Calculated properties

monoclinic hafnium(IV) oxide (P2_1/c), Ta(i), spin magnetic moments of 1 and 0 μB in charge states +4 and +3, respectively
functional: HSE06
remark: the spin is unsure; an unsure charge correction; the host also self-traps holes; such energies were too low in their lab check
vertical emission energy for radiative capture of a hole by the defect in charge state +3: 2.29 eV
Franck-Condon photoionization energy for hole release from charge +4: 3.85 eV

β-Si3N4 (P63/m), vacancy of N next to a vacancy of Si, on the N site with 3 Si neighbours at a mean 1.73 Å, net spin 3 μB at charge +2 and 2 μB at charge +1
functional: HSE06
remark: the same atoms are lower as another defect; the spin is unsure; such energies were too low in their lab check
vertical optical emission energy, conduction band to defect, charge +2 before capture: 4.68 eV
Franck-Condon photoionization energy for hole release from charge +2: 1.09 eV

low quartz (silicon(IV) oxide), Au(i), spin magnetic moments of 1 and 0 μB in charge states 0 and -1, respectively, metastable in charge state -1
functional: HSE06
remark: one charge is never the lowest (negative U); such energies were too low in their lab check
vertical optical emission energy, conduction band to defect, charge 0 before capture: 1.56 eV
optical ionization energy (vertical) for electron detrapping from charge -1: 4.15 eV
vertical emission energy for radiative capture of a hole by the defect in charge state -1: 3.67 eV
Franck-Condon photoionization energy for hole release from charge 0: 6.27 eV

diamond cubic Si (Fd-3m), interstitial Cu, net spin 0 μB at charge +1 and 1 μB at charge 0
functional: r²SCAN
remark: depends on the cell's size; such energies were too low in their lab check
vertical optical emission energy, conduction band to defect, charge +1 before capture: 0.11 eV
optical ionization energy (vertical) for electron detrapping from charge 0: 0.13 eV
vertical emission energy for radiative capture of a hole by the defect in charge state 0: 0.65 eV
Franck-Condon photoionization energy for hole release from charge +1: 0.66 eV